gas-phase reaction CoCp2 → Co + [CH]1[CH][CH][CH]([CH]2[CH][CH][CH][CH]2)[CH]1 | ωB97M(2)//PBE0-D3(BJ) (remark: not checked against measurements; far from the other functionals; a ground state's spin is unsure) | ΔH_298K of reaction: 546.9 kJ/mol
a free-standing (101) film of 8 cation layers cut from monoclinic (P21/c) HfO2, bare | PBEsol on r2SCAN+rVV10 geometries (remark: not checked against measurements) | surface formation energy (mean of both faces): 1.76 J/m² | relative energy with the bulk monoclinic (P21/c) phase set to zero: 561.3 meV per cation | absolute vacuum-level difference between the two surfaces: 0.01 eV
amorphous Ta2O5 with 4.7 OH per nm², HfI4 adsorbed, 1.27 nm² cell, gas at 10 Pa | transition-state theory on optB88-vdW//r2SCAN+rVV10 (remark: not checked against measurements; includes a surface proton's move; one patch of a glass that a learned potential made; the slab has a lower form) | log10 θ_mol,eq (fractional, non-reactive) at 250 °C: 0.0
(Zn, Ti)-codoped w-AlN with Zn on 25% and Ti on 25% of cation sites, 0 GPa, Al24Zn12Ti12N48 quasirandom supercell, single configuration | HSE06 (remark: this method missed its lab check) | computed energy band gap (counting any defect levels): 2.42 eV
gas-phase reaction GeMeF3 → GeF3 + Me | PBE0-D3(BJ) | Ge-C bond distance to the departing ligand in the reactant complex: 1.904 Å | sum of Wiberg-Mayer bond orders to the leaving ligand: 0.91 | k_rel (relaxed force constant) of the bond undergoing dissociation: 294 N/m | Bader fragment charge of the leaving ligand before dissociation: -0.24 e | non-ZPE-corrected dissociation energy to fragments in their unrelaxed geometries: 395 kJ/mol
the gas-phase dissociative ionization e⁻ + NbOBr3 → NbBr3 + O⁺ + 2 e⁻ | CCSD(T)//ωB97X-D3(BJ) (remark: not checked against measurements; some of this molecule's thresholds have a large triples correction) | 0 K thermochemical threshold energy: 21.15 eV
alpha-quartz silica (P3221), oxygen vacancy defect complexed with a phosphorus-for-silicon substitution, lowest formation energy configuration for each q | HSE06 (remark: the supercell may bias an open shell's anisotropy; not checked against measurements) | lowest eigenvalue of the elastic dipole tensor in charge state 0 (positive for lattice expansion): -5.1 eV | second-largest principal component of the elastic dipole tensor for charge state 0 (positive if the defect expands the lattice): -1.7 eV | maximum eigenvalue of the elastic dipole tensor Pij for q = 0 (positive = expansive): 2.6 eV
reaction Ta((CH3)3CN)(N(CH3)2)2(NH)* → Ta((CH3)3CN)(HN(CH3)2)(N(CH3)2)N* on N-terminated ε-TaN(10-11) | rev-vdW-DF2 | N-H bond length in the transition state (breaking bond): 1.27 Å | nitrogen-hydrogen distance in the activated complex (bond being formed): 1.41 Å | abs(ν_imag) at the TS, rigid slab: 1360 cm-1 | net adsorbate charge at the transition state from Bader analysis: -0.69 e | zero-point energy contribution to the forward activation barrier: -0.17 eV
rutile niobium dioxide, geometry optimized at the r²SCAN level | r2SCAN + Boltzmann transport with a constant mean free path (remark: not checked against measurements; the lattice has imaginary phonons at 295 K in one or more functionals) | transverse orbital magnetoresistance Δρ/ρ at Bλ = 100 T nm (averaged over three axes): 0.19 % | transverse orbital magnetoresistance Δρ/ρ at Bλ = 1000 T nm (averaged over three axes): 11 % | orbital LMR at B × MFP = 100 T nm (mean of three axes): 0.14 % | orbital LMR at B × MFP = 1000 T nm (mean of three axes): 7.1 %
H-terminated Si(110) (one H per top Si atom) with 4.8 H per nm² replaced by Cl, reaction H(surface) + 1/2 Cl2(g) → Cl(surface) + 1/2 H2(g), periodic surface cell, 1.25 nm² in area | r2SCAN+rVV10 (remark: this method missed its lab check on metals) | mean reaction energy between zero coverage and this coverage: -1.77 eV
a-InGaZnO (In:Ga:Zn = 2:1:1), In atom (with a share of the trapped electrons; neighbours O at 2.15, 2.20, 2.31 and 2.42 Å; nearest metal In at 2.81 Å; 1.83 Å from the defect) at an O vacancy (charge 0; the missing O was bonded to 2 In and 2 Zn; nearest metals In at 1.3 Å, In at 1.8 Å, Zn at 2.3 Å, Zn at 2.7 Å and Ga at 3.5 Å) | r2SCAN ΔSCF (remark: not checked against measurements; a learned potential made the glass; includes a lasting rearrangement of the glass) | EB(In 3d) − ⟨EB(In 3d, defect-free film)⟩: 0.15 eV
amorphous In-Ga-Zn oxide (In:Ga:Zn = 3:1:1), O atom (bonded to 3 In and 1 Zn; 2.37 Å from the defect) at interstitial H (charge -1; as a hydroxyl; nearest metals In at 2.7 Å, In at 2.8 Å, In at 2.9 Å, Ga at 2.9 Å and Zn at 3.1 Å) | r2SCAN (remark: such values missed their lab check; a learned potential made the glass; it may ionize in a larger cell; metals trap two of the electrons, and in HSE06 such forms are almost never as stable as charge +1; includes a lasting rearrangement of the glass) | ¹⁷O NMR quadrupolar coupling parameter C_Q: 4.72 MHz | EFG tensor asymmetry: 0.50